{"compound": "Th2N2Se", "space_group": "P6_3/mmc", "method": "HSE", "ΔH_f [eV atom⁻¹]": -2.08}
{"compound": "NbS2Cl2", "space_group": "Cmce", "method": "r²SCAN+rVV10", "ΔH_f [eV atom⁻¹]": -1.28}
{"compound": "Ba10V6O25 (barium vanadium oxide)", "space_group": "P-6", "method": "r²SCAN", "ΔH_f [eV atom⁻¹]": -3.10}
{"compound": "ZnBe3Te4 (zinc beryllium telluride)", "space_group": "P-4m2", "method": "r²SCAN", "ΔH_f [eV atom⁻¹]": -0.48}
{"compound": "LiNb2O4H", "space_group": "R-3m", "method": "rev-vdW-DF2", "ΔH_f [eV atom⁻¹]": -2.29}
{"compound": "Li3LaBi2 intermetallic", "space_group": "P-3m1", "method": "r²SCAN+rVV10", "ΔH_f [eV atom⁻¹]": -0.88}
{"compound": "CsHf(OH)5", "space_group": "P-1", "method": "r²SCAN", "ΔH_f [eV atom⁻¹]": -1.83}
{"compound": "Li2CuH2 (lithium copper hydride)", "space_group": "I4/mmm", "method": "r²SCAN", "ΔH_f [eV atom⁻¹]": -0.21}